Computed values

1. tetragonal barium gallium oxide Ba3Ga2O6 (I4/mmm): DFT-r2SCAN directionally averaged hole effective mass (harmonic mean) 1.204 m₀
2. trigonal lithium tin gallium fluoride LiSnGaF6 (P312): DFT-r2SCAN directionally averaged hole effective mass (harmonic mean) 1.075 m₀
3. tetragonal strontium scandium silver oxide Sr2ScAgO4 (P4/mmm): DFT-PBEsol directionally averaged hole effective mass (harmonic mean) 0.853 m₀, G_VRH 28.75 GPa, VRH Young's modulus 78.48 GPa, c11 198.7 GPa, c12 39.15 GPa
4. monoclinic lanthanum yttrium selenide LaYSe4 (C2/m): HISS (remark: doubtful) directionally averaged hole effective mass (harmonic mean) 0.964 m₀
5. orthorhombic strontium cadmium oxide SrCd2O3 (Immm): r²SCAN+D4 directionally averaged hole effective mass (harmonic mean) 1.087 m₀
6. monoclinic radium barium strontium selenide Ra2Ba3SrSe6 (Cm): DFT-r2SCAN directionally averaged hole effective mass (harmonic mean) 0.524 m₀, max. Γ phonon freq. (computed cell) 159.8 1/cm, E_mix (ref. RaSr2Se3 and RaBa2Se3, both P-3m1) 5.594 meV per atom
7. orthorhombic Cd3HgSe2Te2 (Cmm2): DFT-r2SCAN directionally averaged hole effective mass (harmonic mean) 0.147 m₀
8. orthorhombic Sr4SbCl5 (Immm): rMS-RPBEl (remark: doubtful) directionally averaged hole effective mass (harmonic mean) 0.691 m₀